Formula & Space group & Theory & Result \\
\hline
BaAs$_{2}$ & Pc, no. 7 & r2SCAN+rVV10 & calculated electronic band gap 0.5 eV \\
YNi$_{2}$Ge$_{3}$ & I4/mmm, no. 139 & r2SCAN meta-GGA & magnetic moment per atom 0.0 Bohr magnetons per atom \\
ScSbO$_{4}$ & Cmmm, no. 65 & HSE06 hybrid DFT & calculated E$_{g}$^dir 3.46 eV; calculated E$_{g}$ (with SOC) 3.46 eV \\
Ag$_{2}$CdSnTe$_{2}$Se$_{2}$ & Fmm2, no. 42 & r2SCAN+rVV10 & degree of elongation of the equilibrium particle shape 1.02; Wulff shape flatness 1.266; percentage area of the main crystallographic form in the equilibrium habit 22 %; area-weighted mean surface energy from the Wulff construction 0.42 J m-2; formation energy E$_{f}$ of 5 nm NPs -0.190 eV/atom; equilibrium morphology sphericity 0.95 \\